Simulation summary

| Crystal | Symmetry | System | Functional | Remark | Isotropic ²⁷Al HFCC [MHz] | ²⁷Al anisotropic hyperfine constant b (A∥ = a + 2b) [MHz] |
|---|---|---|---|---|---|---|
| AlN | - | antimony replacing nitrogen (Sb_N), charge -1, spin 1/2, about Cs symmetry, nucleus: Al with 4 N at 1.86 to 1.90 Å, 4.92 Å from the atom with the most spin, mean of 2 alike | PBEsol on HSE06 geometries | the isotropic part lacks core polarization | 48.9 | 1.15 |
| α-Al2O3 | R-3c | niobium replacing aluminum (Nb_Al), charge 0, spin 1, about C3 symmetry, nucleus: Al with 6 O at 1.82 to 1.99 Å, 3.24 Å from the atom with the most spin, mean of 3 alike | PBEsol on HSE06 geometries | the isotropic part lacks core polarization | 10.2 | 0.68 |